r2SCAN run on zincblende GaP (space group F-43m), Si at an interstitial site, ground-state configuration along the migration path (remark: a rival form or path lies close; not checked against measurements) finished: lowest eigenvalue of the elastic dipole tensor in charge state 0 (positive for lattice expansion) = 5.9 eV, middle principal value of the elastic dipole tensor Pij at q = 0 (positive = expands the crystal) = 11.7 eV, P1 in the 0 charge state (elastic dipole principal values ordered P1 ≥ P2 ≥ P3, positive for dilatation of the crystal) = 22.5 eV
DD-r2SCAN run on m-ZrO₂, O-site Te, most favourable atomic arrangement for each defect charge (remark: not checked against measurements) finished: lowest eigenvalue of the elastic dipole tensor in charge state 0 (positive for lattice expansion) = 4.6 eV, middle principal value of the elastic dipole tensor Pij at q = 0 (positive = expands the crystal) = 17.9 eV, P1 in the 0 charge state (elastic dipole principal values ordered P1 ≥ P2 ≥ P3, positive for dilatation of the crystal) = 40.2 eV
r2SCAN run on CuAu-type InGaAs₂, C at an interstitial site, atomically ordered alloy, minimum-energy site along the migration pathway (remark: a rival form or path lies close; not checked against measurements) finished: min eig(Pij), elastic dipole tensor, q = +2, EF − E_VBM = 0 (positive for expansion) = -1.5 eV, intermediate principal double-force moment of the defect (elastic dipole, positive = expansive), charge +2, Fermi level at the top of the valence band = 6.8 eV, largest principal value of the elastic dipole tensor in charge state +2 with the Fermi level at the VBM (positive for lattice expansion) = 17.4 eV
HSE06 run on diamond cubic Si (space group Fd-3m), As on Si's site next to interstitial F, in its lowest form at each charge (remark: the pair may not be bound) finished: min eig(Pij), elastic dipole tensor, q = +2, EF − E_VBM = 0 (positive for expansion) = 5.6 eV, intermediate principal double-force moment of the defect (elastic dipole, positive = expansive), charge +2, Fermi level at the top of the valence band = 5.8 eV, largest principal value of the elastic dipole tensor in charge state +2 with the Fermi level at the VBM (positive for lattice expansion) = 17.9 eV
PBEsol run on theta-TaN, Ta-site Zn complexed with a Ta vacancy, ground-state configuration along the migration path (remark: a doubtful electronic state; not checked against measurements) finished: lowest eigenvalue of the elastic dipole tensor (positive for lattice expansion) = -27.7 eV, intermediate principal elastic dipole component (sign convention: positive = expansive) = -3.2 eV, highest principal component of the elastic dipole tensor, P_max (positive for expansion of the host) = -1.0 eV
r2SCAN run on HfO2 (space group Pca21), C on O's site next to C on O's site, in its lowest form at each charge (remark: not checked against measurements) finished: min eig(Pij), elastic dipole tensor, q = +2, EF − E_VBM = 0 (positive for expansion) = -0.9 eV, intermediate principal double-force moment of the defect (elastic dipole, positive = expansive), charge +2, Fermi level at the top of the valence band = 11.6 eV, largest principal value of the elastic dipole tensor in charge state +2 with the Fermi level at the VBM (positive for lattice expansion) = 25.1 eV
r2SCAN run on C (space group Fd-3m), Ga on C's site, in its lowest form at each charge finished: lowest eigenvalue of the elastic dipole tensor in charge state 0 (positive for lattice expansion) = 24.6 eV, middle principal value of the elastic dipole tensor Pij at q = 0 (positive = expands the crystal) = 33.6 eV, P1 in the 0 charge state (elastic dipole principal values ordered P1 ≥ P2 ≥ P3, positive for dilatation of the crystal) = 33.6 eV
HSE06 run on α-quartz SiO₂ (space group P3₂21), Si-site As complexed with O-site F, most favourable atomic arrangement for each defect charge (remark: not checked against measurements) finished: lowest eigenvalue of the elastic dipole tensor in charge state 0 (positive for lattice expansion) = 1.0 eV, middle principal value of the elastic dipole tensor Pij at q = 0 (positive = expands the crystal) = 5.3 eV, P1 in the 0 charge state (elastic dipole principal values ordered P1 ≥ P2 ≥ P3, positive for dilatation of the crystal) = 8.9 eV